Calculated properties

Crystal, Symmetry, Theory, Remark, Magnetic moment per atom [μB per atom]
LuCu2Si2, "I4/mmm, no. 139", PBE, -, 0.00
Y2Co, "I4/mcm, no. 140", PBE, -, 0.00
CuAlSnSe4, I-4, r²SCAN+rVV10, -, 0.00
fluorite-type LuH2, "Fm-3m, no. 225", r2SCAN, -, 0.00
Ba4La2Bi3, "Fmmm, no. 69", PBE, -, 0.00
NdNi2P2, "I4/mmm, no. 139", r2SCAN, 4f moments left out, 0.00
defect chalcopyrite HgAl2Se4, -, vdW-DF-cx, -, 0.00
NaScTiO4, Pnma, r2SCAN, -, 0.00
RaPd2P2, P4/mmm, r2SCAN, -, 0.00
Hg5In5As6Se4, "P-4m2, no. 115", PBE, -, 0.00
Tl7Sm6InSe14, "R-3, no. 148", r²SCAN+rVV10, 4f moments left out, 0.00
Ba3MgS3Cl2, "P6_3/mcm, no. 193", r2SCAN, -, 0.00
VMoO5, "Cm, no. 8", r²SCAN+U, the magnetic order is undecided, 0.14
AcNiGe, "P4/nmm, no. 129", r2SCAN, -, 0.00
Sr2Ca(BO3)2, "C2/m, no. 12", r2SCAN, -, 0.00
Lu2OF4, "Pmma, no. 51", r2SCAN, -, 0.00